Calculated properties

Calculations on an Al atom (bonded to 5 O at 1.82 to 1.93 Å; 6.4 Å into the amorphous Al2O3 from the interface) in a stack of Al2O3 on the Ga-terminated GaAs(001) surface with HSE06 (remark: one small model of the interface) yield a ground-state IAO charge of Al of 1.33 e.

With HSE06, we obtain for an Al atom (bonded to 4 O at 1.79 to 2.08 Å and 1 H at 1.79 Å; bonded to the added H; 0.3 Å into the amorphous InGaZn4O7 from the interface) at an O vacancy with added 2 H (charge +2; 1.2 Å into the amorphous Al2O3 from the interface) in a stack of amorphous InGaZn4O7 capped with amorphous Al2O3 (remark: one small model of the interface; includes a wider rearrangement of the stack) a ground-state IAO charge of Al of 1.16 e.